Within DFT-r2SCAN, an O atom (neighbours Ga at 1.84 Å (which has 4 O), In at 2.07 Å (5 O), In at 2.17 Å (5 O)) in amorphous InGaZnO4 (cooled at 270 K/ps) (defect-free, quenched sample 1) (remark: not checked against measurements; a learned potential made the glass) is found to have an initial-state O 1s binding-energy shift (relative to its element's mean in the defect-free film) of -0.11 eV.